DFT results

HfZr2Se3S3 (space group Cm); DFT-LDA; hole mass (harmonic mean over directions) 0.247 m_e